Simulation summary

* dissociation of adsorbed Al(CH3)2F into adsorbed Al(CH3)2 and F on Mo(110): harmonic transition-state theory on r2SCAN+rVV10//rev-vdW-DF2 (remark: the same calculation in rev-vdW-DF2 missed its lab check on barriers; a pose with a barely broken bond is lower) log10(k_f/s⁻¹) at 200 °C 7.6, log10(k_f/s⁻¹) at 300 °C 8.6, log10(k_f/s⁻¹) at 400 °C 9.3
* reaction RuCp2* + H* → Ru(Cp)* + CpH* on Ru(0001): harmonic transition-state theory on r2SCAN+rVV10//rev-vdW-DF2 (remark: the same calculation in rev-vdW-DF2 missed its lab check on barriers; the path may rise further; only an estimate, as no saddle converged) common logarithm of the rate constant of the forward reaction in s⁻¹ per site, at 200 °C and unit coverages 0.8, common logarithm of the rate constant of the forward reaction in s⁻¹ per site, at 300 °C and unit coverages 2.8, common logarithm of the rate constant of the forward reaction in s⁻¹ per site, at 400 °C and unit coverages 4.2, log₁₀(k_−1/s⁻¹), reverse step, per site with θ = 1 for each reacting adsorbate, T = 300 °C -11.3